Simulation summary

trigonal Ti2S (No. 164) by r2SCAN-L => DOS within ~0.2 eV of EF 0.445 states/eV per atom, average Fermi velocity 2.366 10⁵ m/s
cubic MgY2Ag (No. 225) by LDA => DOS within ~0.2 eV of EF 1.166 states/eV per atom, average Fermi velocity 2.555 10⁵ m/s, isotropic shear modulus μ (Hill approximation) 24.75 GPa, VRH Young's modulus 65.64 GPa, c11 81.38 GPa, c12 53.72 GPa
La2CdSi2 (Immm) by r2SCAN => DOS within ~0.2 eV of EF 0.849 states/eV per atom, direction-averaged Drude plasma frequency 3.191 eV, ⟨ρλ⟩ (orientational average) 17.02 10⁻¹⁶ Ω m²
tetragonal SrNi2Si2 (No. 139), ε_biax = -2.4% in the (001) plane by MS0 => DOS within ~0.2 eV of EF 0.557 states/eV per atom, energy difference ΔE with respect to the unstrained lattice 9.869 meV/atom, average in-plane stress (tensile positive) -4.046 GPa
trigonal IrRh5Ni3 (No. 157), at the lattice parameters of Co5IrNi3 by LDA => DOS within ~0.2 eV of EF 1.309 states/eV per atom
hexagonal TaRu2 (No. 194) by HSE06 => DOS within ~0.2 eV of EF 0.567 states/eV per atom, isotropic shear modulus μ (Hill approximation) 56.87 GPa, VRH Young's modulus 160.1 GPa, c11 392.4 GPa, c12 356.2 GPa, c13 141.2 GPa
ReWSe2Te2 (P3m1) by LDA => DOS within ~0.2 eV of EF 0.638 states/eV per atom, highest spin moment of any atom 0.000 μ_B
tetragonal TaRu3 (No. 139), at the lattice parameters of WRu3 by SCAN+rVV10 => DOS within ~0.2 eV of EF 0.915 states/eV per atom, average Fermi velocity 4.960 10⁵ m/s
orthorhombic MoAl2 (No. 65) by r2SCAN => DOS within ~0.2 eV of EF 0.670 states/eV per atom, direction-averaged Drude plasma frequency 3.449 eV, ⟨ρλ⟩ (orientational average) 15.48 10⁻¹⁶ Ω m²
cubic ordered IrAl0.5Ga0.5 (No. 225), at the lattice parameters of Ir2ZnGa by rSCAN => DOS within ~0.2 eV of EF 0.395 states/eV per atom, average Fermi velocity 3.698 10⁵ m/s
tetragonal ordered Zn0.5Cd0.5O (No. 123), [001] axis strained uniaxially by +1.2% by r2SCAN+D4 => DOS within ~0.2 eV of EF 0.048 states/eV per atom, energy difference ΔE with respect to the unstrained lattice 0.704 meV/atom, uniaxial normal stress (compression negative) 1.722 GPa
tetragonal Mo5PtAl2 (No. 115), at the lattice parameters of Mo5CuAl2 by r2SCAN-L => DOS within ~0.2 eV of EF 0.742 states/eV per atom